Simulation summary

bare Rh(100) following iodine adsorption, 3.5 × 10¹⁴ cm⁻² I added, removal of one surface atom as RhI3(g), 1.15 nm² cell; rev-vdW-DF2//r²SCAN+rVV10 (remark: not checked against measurements; an upper bound; r2SCAN+rVV10's magnetism here may be an artefact); E_removal (easiest site found, any ligands from the surface): 9.65 eV
gas-phase dissociative ionization e⁻ + P(NMe2)3 → P(NMe2)2 + NMe2⁺ (rearranged) + 2 e⁻; ωB97M-V//ωB97X-D3(BJ) (remark: not checked against measurements); reaction threshold energy from thermochemistry at 0 K: 8.73 eV
Mo(110) (clean), band of the antisymmetric C-H stretch of CH3 bonded to N (2 modes per cell) at the reacting site after the step NMe2* → NMe* + CH3* (earlier: NMe2 is adsorbed alone), 1.1 nm² cell; r²SCAN+rVV10 (remark: not checked against measurements; the product may have lower forms); IR intensity per cell with the field normal to the surface: 0.0 km/mol
Si-I, pair made of substitutional Au and the Na interstitial, in its lowest form at each charge; DFT-r2SCAN; relaxation volume in charge state -1 with the Fermi level at the valence band maximum: 17.3 Å^3; relaxation volume for q = -1, E_F at the CBM: 20.1 Å^3; minimum dE_f/dε over defect orientations for biaxial tensile strain in the (001) plane, q = -1, E_F at the VBM: -133 meV/%; upper bound over defect orientations of the formation energy change per unit tensile biaxial strain in the (001) plane, charge -1, Fermi level at VBM: -130 meV/%; dE_f/dε for uniaxial stress ∥ [110] (ε > 0 in tension, q = -1, E_F = E_VBM, min. over orientations): -94 meV/%; strain coefficient of the formation energy (tension positive) for uniaxial loading along [110] with free lateral relaxation, most positive over orientations, charge -1, Fermi level at E_V: -31 meV/%
anatase O₂Ti, Bi dopant on a Ti site, net spin 0 μB at charge +1 and 1 μB at charge 0; HISS + one-dimensional multiphonon theory with HSE06 coupling (remark: one charge is never the lowest (negative U); other routes probably dominate; such values missed their lab check badly, and real capture can be far faster); electron-capture cross section of the +1 charge state at 300 K, direct multiphonon process: 9.5e-20 cm²
α-cristobalite SiO2(101) with 4.9 single silanols per nm², etch step (*O)SiCl3 + HF(g) → *OH + SiCl3F(g) (HF breaking the last Si-O back bond; once the site has reacted with 2 HCl), 1.63 nm² cell; HSE06-D3(BJ)//r²SCAN+rVV10 with a CCSD(T) cluster correction (remark: not checked against measurements); E_ads = E(surface + reactant) − E(surface) − E(reactant): -0.58 eV; reaction energy from separated reactants to separated products: 0.11 eV; relative energy of the adsorbed product state (separated reactants = 0): -0.21 eV; desorption energy of the gas-phase product: 0.32 eV
β-Si₃N₄(0001) covered with NH₂ (6.0 nm⁻²) and NH (6.0 nm⁻²), band of the rock of CH3 bonded to N (the 2nd highest in wavenumber of 3 such; one mode per cell) at the reacting site after the step N-H* + Mo(NtBu)2(NMe2)2 → N-Mo(NtBu)2(NMe2)* + HNMe2, 1.5 nm² cell; DFT-PBEsol (remark: not checked against measurements; the product may have lower forms; rough, from few k-points); I_IR per cell (in-plane, x + y): 36 km/mol
monoclinic HfO2 in P21/c, Nb on Hf's site next to Sc on Hf's site, charge +1, spin 1/2, about C1 symmetry, nucleus: O with 2 Hf at 2.04 Å and 1 Sc at 2.13 Å, 2.71 Å from the atom with the most spin; DFT-HSE06; integrated p spin density inside the atomic PAW sphere: 0.042 electrons
aqueous oxidation of the Si-Sb bond of Si(OH)3-SbH2 (a cluster model of antimony-doped silicon) by H2O2, 3 further explicit waters, etchant at 1 mol/L, multistep oxidation; LC-ωPBE-D3(BJ)/SMD//B3LYP-D4 (remark: this method missed its lab check); Gibbs free energy barrier at 25 °C (largest rise from the reactants or any preceding minimum): 120.3 kJ/mol; base-10 logarithm of the per-bond Eyring rate in s⁻¹ at 25 °C and an etchant concentration of 1 mol L⁻¹: -8.3
corundum (Al₂O₃), pair made of a N dopant on an O site and a Zn dopant on an Al site, in its lowest form at each charge; DFT-HSE06 (remark: the supercell may bias an open shell's anisotropy; not checked against measurements); minimum principal component of the elastic dipole tensor for q = 0 (positive = expansive): 9.0 eV; intermediate eigenvalue of the elastic dipole tensor in charge state 0 (positive for lattice expansion): 10.5 eV; elastic dipole tensor, max. principal value (q = 0, > 0 for expansion): 18.0 eV
pristine (001) facet of C54-type TiSi₂, F atom (bonded to Ti of the surface) of reacted CF (split into C (on Si and Ti) and F (on Ti)), coverage 0.64 per nm²; r²SCAN+rVV10 (remark: the thin slab distorts; the surface is metastable, as it has a lower form; other products may be lower); adsorbate–surface F–Ti bond length: 1.80 Å; height h above the top non-H atom of the adsorbate-free slab: 1.9 Å
interstitial H near the interface of amorphous HfO2 on amorphous In2O3, 0.9 Å into the amorphous In2O3 from interface 1, bonded to 1 O at charge +1, bonded to 1 In at charge -1; DFT-HSE06 (remark: one site in one model; its depth differs with its charge); net magnetic moment (spin only) in charge state -1: 0.00 Bohr magnetons; shortest interatomic distance from the H atom to a bonded neighbour, In, charge state -1: 1.869 Å; net atomic charge on the H atom from IAO population analysis, charge state -1: -0.22 e